{"formula": "tetragonal Hf4MnRh3", "sg": "P4/mmm", "case": "(110) facet, 9.1 Å film", "xc": "DFT-r2SCAN", "density of states within about 0.2 eV of the Fermi level [states/eV per atom]": 0.540}
{"formula": "Ru3Al2B2", "sg": "Cmmm", "case": "(100) surface, 4.5 Å film", "xc": "DFT-HSE06", "density of states within about 0.2 eV of the Fermi level [states/eV per atom]": 0.453}
{"formula": "hexagonal MgSc2B6", "sg": "P6/mmm", "case": "(10-10) facet, 4.7 Å film", "xc": "DFT-PBEsol", "density of states within about 0.2 eV of the Fermi level [states/eV per atom]": 0.449}
{"formula": "monoclinic Sc4SbBi3", "sg": "P2/c", "case": "(110) facet, 10.6 Å film", "xc": "DFT-r2SCAN", "density of states within about 0.2 eV of the Fermi level [states/eV per atom]": 0.109}
{"formula": "TaWMo2", "sg": "Immm", "case": "(010) surface, 4.5 Å film", "xc": "DFT-r2SCAN", "density of states within about 0.2 eV of the Fermi level [states/eV per atom]": 1.291}
{"formula": "orthorhombic SrAg2AlSe4", "sg": "I222", "case": "(001) facet, 11.7 Å film", "xc": "DFT-r2SCAN", "density of states within about 0.2 eV of the Fermi level [states/eV per atom]": 0.277}
{"formula": "Ni4ZnO5", "case": "(001) slab, about 7 Å thick ({110} on the underlying cubic axes), with Co for the outermost Ni", "xc": "TM", "density of states within about 0.2 eV of the Fermi level [states/eV per atom]": 0.426, "spin polarisation near the Fermi level [%]": -52.10, "largest spin moment on one atom [μB]": 2.519}
{"formula": "tetragonal Sc4ZrRh5", "sg": "P4/mmm", "case": "(110) facet, 9.0 Å film", "xc": "DFT-r2SCAN", "density of states within about 0.2 eV of the Fermi level [states/eV per atom]": 0.569}
{"formula": "orthorhombic Ba3Pd2Ga2", "sg": "Immm", "xc": "TASK", "density of states within about 0.2 eV of the Fermi level [states/eV per atom]": 0.542}
{"formula": "tetragonal Hf4CoAg", "sg": "P4/mmm", "case": "(110) facet, 6.7 Å film", "xc": "DFT-PBEsol", "density of states within about 0.2 eV of the Fermi level [states/eV per atom]": 1.167, "largest spin moment on one atom [μB]": 0.000}
{"formula": "monoclinic ReOF2", "sg": "C2/m", "case": "2D form, 2 layers", "xc": "HISS", "remark": "doubtful: the k-mesh, or the interpolation on it, may be too coarse", "density of states within about 0.2 eV of the Fermi level [states/eV per atom]": 0.179}
{"formula": "NiCuAl2", "sg": "Fm-3m", "case": "(110) surface, 10.3 Å film", "xc": "DFT-r2SCAN", "remark": "doubtful", "density of states within about 0.2 eV of the Fermi level [states/eV per atom]": 0.330}